Calculated properties

Crystal  Space group  Case  Functional  Remark  Surface energy σ [J/m2]
ScInGaN3  P3m1  (11-20) surface, 6.3 Å film  DFT (PBEsol)  -  1.85
high-temperature clinoenstatite (MgSiO3)  -  (001) slab, film thickness 7.4 Å  MACE-MPA-0 (machine-learned potential)  -  1.23
PtPdGeSi(100) slab  Pmn21  film thickness 5.4 Å  DFT (r2SCAN)  -  1.37
Cd2ZnTe3(11-20) slab  P3m1  film thickness 6.9 Å  DFT-LDA  doubtful: it includes the strain energy of another functional's geometry  0.43
PdAl2(111) slab  Fm-3m  film thickness 17.2 Å  DFT (PBE)  -  1.08
MgZnSe2(11-20) slab  P3m1  film thickness 8.3 Å  DFT (PBE)  -  0.32
geikielite (MgTiO3)  -  (0001) slab, film thickness 13.9 Å  PBE+U  doubtful: it includes the strain energy of another functional's geometry  1.06
In2AlSb2As(11-20) slab  P3m1  film thickness 8.9 Å  SevenNet-0 (machine-learned potential)  -  0.36
zinc-blende CuCl(110) slab  F-43m  film thickness 17.3 Å  PBE+D3(BJ)  doubtful: it includes the strain energy of another functional's geometry  0.13
zircon-type HfSiO4(110) slab  -  film thickness 9.3 Å  PET-OMat-S (machine-learned potential)  -  1.22
rock-salt InN(001) slab  Fm-3m  film thickness 13.9 Å  DFT (PBE)  doubtful: it includes the strain energy of another functional's geometry  0.67
VCrSe2(10-10) slab  P-3m1  film thickness 12.6 Å  SevenNet-0 (machine-learned potential)  not the ground state  0.28
SiC3  R3m  (11-20) surface, 4.2 Å film  PET-OMat-S (machine-learned potential)  -  1.86
ScInN2  P4/mmm  (110) surface, 9.1 Å film  DFT (PBEsol)  -  1.05
Ti2SiGe(100) slab  C2/m  film thickness 8.7 Å  DFT-LDA  doubtful: it includes the strain energy of another functional's geometry  1.37
GaAlN2(11-20) slab  P3m1  film thickness 9.5 Å  DFT (PBE)  -  1.90